Calculated properties

Q: What does HSE06 on r2SCAN+rVV10 geometries give for Hf-doped layered hexagonal AlN with charge-compensating cation vacancies (Hf on 6.25%, vacancies on 2.08% of cation sites), layers held flat (clamped to the wurtzite phase's (0001) plane at 0% biaxial strain, one quasi-random Al44Hf3N48 cell) (remark: not checked against measurements)?
A: The ΔE$_v$ (E$_v$ minus that of the wurtzite film, anion-referenced) is 0.10 eV and the bottom of the conduction band relative to that in the wurtzite film after aligning at the anion sites is 0.09 eV.